Computed values

1. pristine (111) facet of Al, ordered monolayer of the phosphonic acid C8H19O3P (R-PO(OH)2 → RPO3H* + ½ H2, R = octyl): BEEF-vdW on rev-vdW-DF2 geometries (remark: this kind of calculation missed its lab check) grafting density giving the lowest per-molecule energy (of 3.63, 4.15 and 4.84) 3.63 molecules/nm²
2. AlEt3 adsorbed on bare GaAs(110), coverage 0.74 per nm², intact: RPBE-D3//r2SCAN+rVV10 (remark: the same calculation in r2SCAN+rVV10 missed its lab check; partly dissociated, with a bond stretched by over 18%; counts from the monomer, though the vapour can be largely dimers) binding energy to the surface (negative if bound) -1.24 eV
3. Si(110) covered with hydrogen except at the reacting site, gain peak (mostly the Si-H stretch of SiH bonded to three Si; the higher in wavenumber of 2 such) in the infrared difference spectrum (after less before, reacting groups only, field normal to the surface, 20 cm-1 line width) of the step Ga(CH3)3(g) → Ga(CH3)2* + CH3* (at two bonded surface atoms (bare Si and bare Si)), 1.3 nm² cell: r2SCAN+rVV10 (remark: the product may have lower forms) vibrational frequency in the harmonic approximation 2137 cm-1
4. In-Ga-Zn oxide (amorphous, 10:1:1 metal atomic ratio), O atom (bonded to 1 In, 1 Ga and 1 Zn at 1.82 to 2.07 Å), defect-free, quenched sample 7: HSE06 on r2SCAN geometries (remark: such values missed their lab check; a learned potential made the glass) ¹⁷O C_Q 4.78 MHz
5. fluorinated anatase TiO2(101) bearing F at 5.2 terminal and 5.2 bridging sites per nm², N atom (bonded to 2 C, and to Ti of the surface) of intact adsorbed pyridine, coverage 0.86 per nm²: r2SCAN on r2SCAN+rVV10 geometries ground-state QTAIM charge of N -1.33 e, final-state Bader charge of N, including the core-hole charge -1.21 e, change in adsorbate Bader electron population from the ground state to the core-hole state (overestimates electron transfer) 0.21
6. CH2CH2OH adsorbed on Ir(111) precovered with 1.9 (EtCp) per nm², 1.61 nm² cell: rev-vdW-DF2 (remark: this method missed its lab check on clean surfaces; the clean surface's cell may differ in width) shift in adsorption energy vs. the clean surface (positive if weaker) 0.22 eV
7. reactant complex for gas-phase abstraction from Pt(CH3)2(CO)2 by CH3 to give Pt(CH2)(CH3)(CO)2 and CH4, doublet: ωB97X-D3(BJ) entropy change from the isolated reactants at 298 K and 1 bar -143.8 J/(mol K), d(Pt–C) of the additional bond between the reactants 2.20 angstrom, bond order (Mayer) of the additional Pt···C bonding interaction between the reactants 0.74, net charge of the first reactant fragment from Hirshfeld population analysis 0.11 e, net spin population on the first reactant fragment 0.66
8. reaction TiCpCl3* + H* → TiCpCl2* + HCl* on Si-terminated C54-TiSi2(111) precovered with 13.9 H per nm², 1.36 nm² cell: r2SCAN+rVV10//rev-vdW-DF2 (remark: the same calculation in rev-vdW-DF2 missed its lab check on clean surfaces' barriers; the surface itself rearranges; may include a further rebuilding of the surface; the clean surface's value is doubtful; it binds differently on the clean surface) change in apparent activation energy relative to the clean surface, both measured from the gas phase 0.64 eV
9. gas-phase ion-pair formation e⁻ + CrO2(OH)(OtBu) → CrO(OH)(OtBu)⁺ + O⁻ + e⁻: ωB97M-V//ωB97X-D3(BJ) (remark: not checked against measurements; the double hybrid and the other functionals disagree) minimum energy thermochemically required for the reaction at 0 K 11.13 eV
10. Nb2O5 (amorphous), reaction Nb-O + H2 → Nb-H + H-O of one molecule with one Nb-O bond, at one 2 Å bond picked as typical, with the attacked Nb bonded to 6 O, and the leaving O to 2 Nb at an angle of 163° to the bond: r2SCAN on r2SCAN+rVV10 geometries (remark: not checked against measurements; a learned potential made the glass; the search is unsure in glasses with a metal) insertion energy of the intact molecule from the gas phase to a site beside the bond in the empty glass 0.55 eV
11. one B atom on free-standing monolayer 1H-MoS2 with two S vacancies, one in each face and as close as they can be, where it lands: rev-vdW-DF2 on r2SCAN+rVV10 geometries net spin magnetic moment μs 1 μB
12. diffusive transport of ruthenium in the bulk of copper: RPBE (remark: the same calculation in r2SCAN missed its lab check) sum of migration energy and any defect formation energy 2.20 eV